First-principles data

| Crystal | Space group | Case | Method | Remark | Result |
|---|---|---|---|---|---|
| polar orthorhombic (Pca21) HfO₂ with Gd on 6.25% of the cation sites and F on 3.12% of the anion sites | - | 0 GPa, Hf₃₀Gd₂O₆₂F₂ quasirandom supercell, single configuration | r²SCAN+rVV10 | - | mean Bader net atomic charge on gadolinium 2.22 e; mean Bader net atomic charge on hafnium 2.73 e; mean Bader net atomic charge on oxygen -1.37 e; mean Bader net atomic charge on fluorine -0.82 e |
| bare (111)-oriented copper surface | - | Cl atom (in Cl5Si2; bonded to Si, and to Cu of the surface) of reacted Si2Cl6 (split into Cl5Si2 (on Cu) and Cl (on Cu)), adsorbate coverage of 1.14 per nm² | r²SCAN+rVV10 | other products may be lower | interatomic distance between bonded Cl and Si atoms 2.08 Å; distance from adsorbate Cl to the bonded surface Cu atom 2.66 Å; height above the topmost non-hydrogen atom of the adsorbate-free surface 2.7 Å |
| clean rutile TiO₂(110) | - | N atom (in C2H6N; bonded to 2 C, and to Ti of the surface) of the adsorbed product of the step SiMe3(NMe2) → SiMe3* + NMe2*, adsorbate coverage of 0.87 per nm² | r²SCAN ΔSCF on r²SCAN+rVV10 geometries | its lab check passed, but had no case like this; the product may have lower forms | N 1s XPS peak position on a binding-energy scale zeroed at the adsorbate-free surface's vacuum level and calibrated with one measured line 403.46 eV |
| M-phase (P21/c) ZrO₂ (010) film with 6 layers of metal ions and vacuum on both sides | - | NH substituted for O on both faces, 2 per face per 27 Å² cell | r²SCAN on r²SCAN+rVV10 geometries | not checked against measurements; sensitive to the arrangement of H | absolute difference in E_vac between the top and bottom surfaces 0.00 eV |
| nitrided SiO₂ on the 4H-SiC{0001} faces | - | Si atom (bonded to 4 O at 1.61 to 1.65 Å; 2.8 Å from the defect's centre; 2.1 Å into the amorphous SiO2 from the interface at the C face (000-1) of 4H-SiC) at interstitial O (charge 0; 0.5 Å into the 4H-SiC from the interface at the C face (000-1) of 4H-SiC) in a stack | HSE06 ΔSCF | atoms' shifts narrowly missed their lab check; one small model of the interface; a lower structure may be missing; the frozen core made Si's shifts 12% too large in test molecules | Si 2p core-level shift relative to the same atom in the defect-free structure 0.05 eV |
| underdense amorphous InGaZnO₄ of density 4.75 g/cm³ | - | O atom (bonded to 1 In and 2 Ga; 2.78 Å from the defect) at interstitial H (charge -1; as a hydroxyl; nearest metals Zn at 2.3 Å, In at 2.6 Å, In at 2.7 Å, In at 2.8 Å and Ga at 2.9 Å) | r²SCAN | such values missed their lab check; a learned potential made the glass; metals trap two of the electrons, and in HSE06 such forms are almost never as stable as charge +1; includes a lasting rearrangement of the glass | ¹⁷O quadrupole coupling constant (C_Q) 5.54 MHz; quadrupolar asymmetry parameter ηQ 0.62 |
| gaseous CrO2F⁺ | - | singlet, cation of: fluorodioxochromium | ωB97X-D3(BJ) | - | ZPE 0.264 eV |
| N_O defect in a-Ga-Zn-O (Ga/Zn = 1/2) | - | O site, original bond lengths 1.85 Å (Ga) and 1.97, 2.02, 2.12 Å (Zn), Fermi energy at the CBM, relative to ½N₂ and ½O₂ | r²SCAN | a learned potential made the glass; not checked against measurements, and a related check on crystals missed; one site in one model | defect formation energy E^f[X^q] for q = +1 6.01 eV; defect formation energy E^f[X^q] for q = -1 4.21 eV |
| gas-phase dissociative ionization e⁻ + Ru(MeCp) → Ru⁺ + MeCp + 2 e⁻ | - | - | r²SCAN-D4//ωB97X-D3(BJ) | not checked against measurements; an atom's spin-orbit lowering may be too small | thermochemical threshold Eth(0 K) 10.59 eV |
| single gas-phase pair of neutral Si and Ti atoms | - | energetically lowest electronic state obtained | scalar-relativistic r²SCAN | - | highest occupied molecular orbital energy at a separation of 0.45 Å -3.85 eV; highest occupied molecular orbital energy at a separation of 0.5 Å -4.25 eV; highest occupied molecular orbital energy at a separation of 0.6 Å -4.72 eV; highest occupied molecular orbital energy at a separation of 0.7 Å -4.51 eV; highest occupied molecular orbital energy at a separation of 0.8 Å -3.92 eV; highest occupied molecular orbital energy at a separation of 0.9 Å -3.58 eV |
| atomic O adlayer on W(110) | - | A = 1.14 nm² | r²SCAN+rVV10//rev-vdW-DF2 | - | ΔEf per adsorbate at 0.9 nm^-2 vs. O₂(g), mean -4.49 eV; ΔEf per adsorbate at 2.6 nm^-2 vs. O₂(g), mean -4.52 eV; ΔEf per adsorbate at 5.3 nm^-2 vs. O₂(g), mean -4.53 eV; ΔEf per adsorbate at 7.9 nm^-2 vs. O₂(g), mean -4.48 eV; ΔEf per adsorbate at 10.5 nm^-2 vs. O₂(g), mean -4.42 eV; ΔEf per adsorbate at 14.1 nm^-2 vs. O₂(g), mean -4.26 eV |
| β-silicon carbide | - | O_C, +1 charge state with 1 unpaired e⁻ | HSE | - | direction-independent on-site spring constant k of oxygen 7.0 eV/Å² |
| near-interface indium dangling bond (backed by two phosphorus atoms and one oxygen atom) in a stack of Al₂O₃ on indium-terminated InP(001) | - | 0.5 Å into the InP from interface 1, the upper cation-terminated (001) face of InP against Al2O3, total charge +1, reaction: In-H + H on an anion → bare In + H2 | HISS | one path at one site in one model; an end point may not be fully relaxed; not checked against measurements | energy of reaction (final minus initial state) 0.36 eV |
| amorphous In-Ga-Zn-O (In:Ga:Zn = 2:2:1) | - | O atom (bonded to 1 In, 1 Ga and 2 Zn; 3.39 Å from the defect) at interstitial H (charge +1; as a hydroxyl; nearest metals Ga at 2.3 Å, Ga at 2.4 Å, Ga at 2.6 Å, Zn at 2.7 Å and In at 2.7 Å) | HSE06 on r²SCAN geometries | such values missed their lab check; a learned potential made the glass | ¹⁷O quadrupole coupling constant (C_Q) -3.01 MHz |
| zinc-blende SiGe | F-43m | interstitial H next to interstitial O, an ordered alloy, charge +1, C1 symmetry | PBEsol at r²SCAN's lattice | further local modes may be missing | defect bond length d_O-H from a single-k-point calculation in the 64-site supercell 1.000 Å |
| β-Ga2O3 | C2/m | interstitial N, in the lowest form on its migration path | r²SCAN | a rival form or path lies close; not checked against measurements | relaxation volume at charge +3, Fermi level at the top of the valence band 9.9 Å3; Ω_rel for q = +3 with EF at the conduction-band minimum 31.5 Å3 |
| cubic yttria | Ia-3 | Sn_Y, charge +1, on the Y site with 6 O at 2.28 Å, atom: Y with 6 O at 2.24 to 2.38 Å, 3.5 Å from the defect | PBEsol ΔSCF on r²SCAN geometries | such values missed their lab check, which had only other elements | Y 3d XPS chemical shift vs. the equivalent site in the defect-free crystal 0.35 eV; ΔEB(Y 3d) relative to the perfect-crystal Y site average 0.33 eV |
| dissociative electron attachment to gas-phase GeH₂Cl yielding GeH₂⁻ + Cl | - | - | B2GP-PLYP-D3(BJ)//ωB97X-D3(BJ) | not checked against measurements | thermochemical threshold Eth(0 K) 2.00 eV |
| methylated amorphous SiO₂ as a model for SiOCH, with 2.8 Si–CH₃ nm⁻² and 1.4 OH nm⁻² | - | reaction O-H* + Ru(chd)(CO)3 → O-Ru(CO)3(chd·H)* (Ru(chd)(CO)3 = tricarbonyl(1,3-cyclohexadiene)ruthenium) at a full inhibitor layer of bis(dimethylamino)dimethylsilane (bound by SiMe2(NMe2)2 + H* → SiC4H12N* + C2H7N; 0.7 per nm²), 1.45 nm² surface unit cell, gas-phase pressure of 10 Pa | transition-state theory on HSE06-D3(BJ)//r²SCAN+rVV10 | not checked against measurements; from a constrained structure, not a true saddle; one patch of a glass that a learned potential made; the final products' energy is unknown; the slab may have a lower form; with estimated vibrations | log10 of the net rate per site in s⁻¹ at 150 °C, ignoring competing reactions -37.2; log10 of the net rate per site in s⁻¹ at 250 °C, ignoring competing reactions -30.6; log10 of the net rate per site in s⁻¹ at 350 °C, ignoring competing reactions -26.1 |
| the transition state in the aqueous oxidation of the Ge-Si bond of GeH2(SiH3)-SiH3 (a cluster model of SiGe) by H2O2 with HCl | - | 3 further explicit waters, etchant at 1 mol/L, its parts already together, one-step oxidation; at this point: Ge-O forms, Si-O forms, Ge-Si breaks, O-O breaks and H transfer | ωB97M-V/SMD//B3LYP-D4 | - | Wiberg bond order (WBO) of the germanium–silicon bond to the leaving group 0.76; central Ge atomic charge (IAO) 0.10 e; leaving Si atom charge (IAO) 0.56 e; Wiberg bond order (WBO) of the forming germanium–oxygen bond 0.16 |
| the gas-phase dissociative ionization e⁻ + As(SH) → As⁺ + SH + 2 e⁻ | - | - | r²SCAN-D4//ωB97X-D3(BJ) | not checked against measurements; an atom's spin-orbit lowering may be too small | thermochemical threshold Eth(0 K) 12.58 eV |
| wurtzite GaN alloyed with Sc at 8.33% of the cation sites | - | (0001) film, εxx = εyy = +2%, single SQS cell (Ga₄₄Sc₄N₄₈) | LDA | not checked against measurements | k_t² 5.4 % |
| amorphous indium gallium oxide (In:Ga = 1:1 in atomic ratio) with interstitial fluorine | - | site where it relaxes to a fluoride ion in the -1 charge state, F coordinated to Ga (1.82 Å) and In (2.42 Å), Fermi level at the CBM, relative to ½F₂ | HSE | a learned potential made the glass; not checked against measurements; one site in one model; includes a lasting rearrangement of the glass | defect formation energy E^f[X^q] for q = -1 -3.03 eV |
| clean Si(001)-(2×1) under −1.5% biaxial strain | - | reaction Sn (second layer) + Si (top layer) → Sn (top layer) + Si (second layer) (direct exchange between the top two layers; the two bonded atoms swap places directly, with no adatom or vacancy to help), surface supercell of 2.29 nm² | r²SCAN+rVV10 | not checked against measurements; a bare dimer is flat rather than buckled in some state; a spin crossing wasn't calculated; a structure isn't fully relaxed; its electronic state is in doubt | activation energy 0.93 eV; reverse barrier from an intermediate 1.43 eV; Ea,overall (largest energy increase from any state to a later one) 0.93 eV |